Simulation summary

At the revPBE+D3(BJ) level, triclinic BPO₄ (P1) (remark: doubtful: it includes the strain energy of another functional's geometry) shows a ΔE relative to the P3121 configuration of 87.81 meV/atom.